Calculated properties

interstitial N₂ in an amorphous In–Ga–Zn oxide with atomic ratio In:Ga:Zn = 5:1:6, charge 0, as an N2 molecule, with N bonded to Zn at 2.49 Å, and N bonded to no metal by r²SCAN (remark: a learned potential made the glass) → d_N–N 1.096 Å, ω_max of the defect (harmonic, host fixed) 2362 cm⁻¹, ⟨q_Bader⟩ of those N atoms -0.04 e